Computed values

4H-SiC [P63mc], interstitial Ir, 4H polytype, charge 0, spin 1/2, about C1 symmetry, nucleus: Ir with 3 C at 1.93 to 2.15 Å and 5 Si at 2.14 to 2.60 Å, part of the defect, 1.93 Å from the atom with the most spin
functional: PBEsol on HSE06 geometries
remark: transition-metal guests' couplings missed their lab check; much of the isotropic part may be the PAW potential's error; the PAW potential made test molecules' isotropic parts too large; the orbital term is left out, and may be large; the isotropic part lacks core polarization
isotropic ¹⁹³Ir hyperfine coupling a: -25.5 MHz

AlN(10-10) with adsorbed OH (one per top Al) and H (one per top N), reaction O-H* + Si2Cl6 → O-Si(SiCl3)Cl2* + HCl (first ligand exchange; SiCl3 = trichlorosilyl), surface cell area 0.93 nm²
functional: transition-state theory on rev-vdW-DF2//r²SCAN+rVV10
remark: r2SCAN+rVV10 missed its lab check on barriers; a barrierless path may exist; a lower path may exist
log10(rate/s⁻¹) per free site from the gas at 1 Torr, 100 °C: 0.3
log10(rate/s⁻¹) per free site from the gas at 1 Torr, 200 °C: 0.1
log10(rate/s⁻¹) per free site from the gas at 1 Torr, 300 °C: 0.0
log10(rate/s⁻¹) per free site from the gas at 1 Torr, 400 °C: -0.1
log10 of the surface reaction rate constant in s⁻¹, starting from the adsorbed state, at 100 °C: 6.8
log10 of the surface reaction rate constant in s⁻¹, starting from the adsorbed state, at 200 °C: 7.8

aqueous cleavage of the Si-Si bond of Si(OH)3-Si(OH)3 (a cluster model of silicon) by water, model with 3 extra explicit waters, reacting associatively in pure water
functional: r²SCAN-D4/SMD//B3LYP-D4
remark: this method missed its lab check
complexation free energy at 25 °C (reactant complex minus separated reactants): 3.2 kJ mol⁻¹
G_rel of the 1st intermediate (adduct, T = 25 °C, referenced to separated reactants): 73.4 kJ mol⁻¹
G(TS2) − G(separated reactants) for the Si–Si bond-breaking step at 25 °C: 105.2 kJ mol⁻¹
ΔG of the second intermediate vs. separated reactants (bond broken, new group bound to the center, 25 °C): 64.9 kJ mol⁻¹
ΔG‡ of TS3 (step with 3 H transfers) with respect to the separated reactants at 25 °C: 72.9 kJ mol⁻¹
G(product complex) − G(separated reactants) at 25 °C: -130.0 kJ mol⁻¹

reaction Si2H6* → 2 SiH3* on Si-terminated CoSi2(111) precovered with 3.4 (EtCp) per nm², 1.49 nm² surface supercell
functional: rev-vdW-DF2
remark: the layer has a lower arrangement that the search missed; DFT didn't follow the whole path
length of the breaking Si-Si bond at the TS: 2.57 angstrom
rigid-slab imaginary frequency at the first-order saddle point, given as a positive number: 216 cm-1
net Bader charge of the adsorbate at the transition state: -0.07 e
ZPE correction to the forward barrier: 0.02 eV

Ru(C2H4)Cl3(a) → RuCl3(a) + C2H4(a), RuAl(110), Al/Ru termination
functional: harmonic transition-state theory on optB88-vdW//rev-vdW-DF2
remark: the same calculation in rev-vdW-DF2 missed its lab check on barriers
log10 k_fwd (s⁻¹) at 200 °C: 11.4
log10 k_fwd (s⁻¹) at 300 °C: 11.7
log10 k_fwd (s⁻¹) at 400 °C: 11.9
base-10 logarithm of the per-site reverse rate constant in s⁻¹ at 300 °C and unit coverages: 12.6

reaction AlH3(N(CH3)3)* → AlH2(N(CH3)3)* + H* on Al-terminated Al3Ti(110) precovered with 6.4 I per nm², 1.4 nm² surface supercell
functional: RPBE//rev-vdW-DF2
remark: the layer has a lower arrangement that the search missed; any barrier to entering the layer is left out
apparent activation barrier, referenced to the gas-phase reactant: 0.36 eV

F⁻ attack on a Hf(OH)F2-OHf(OH)3 cluster representing HfO2 with Hf–O bond rupture in aqueous medium, 3 additional explicit waters, etchant concentration 1 mol/L, via initial coordination of the entering group to the metal
functional: ωB97M-V/SMD//B3LYP-D4
remark: this method missed its lab check; the metal has fewer neighbors than in many solids, so may react far more easily than its film; the metal may hold too few waters; ωB97M-V's barriers on metals are below measured ones; forms with a further bridge, which can be much lower, were left out
maximum Gibbs energy rise from the reactants or any minimum to a later transition state at 25 °C: 71.9 kJ mol⁻¹
log10 of the reaction rate per bond in 1/s from the Eyring equation at 25 °C with 1 M etchant: 0.2

rutile SnO2, substitutional In impurity at the Sn site next to a substitutional In impurity at the Sn site (InSn–InSn), charge +1, spin 3/2, about C1 symmetry, nucleus: Sn with 6 O at 2.01 to 2.16 Å, 5.17 Å from the atom with the most spin
functional: PBEsol on HSE06 geometries
remark: a lower, rearranged state exists; a state with opposed spins is lower; the ground state is unsure; not a gapped ground state in this method
N↑ − N↓ in the atom's Voronoi cell: -0.006 electrons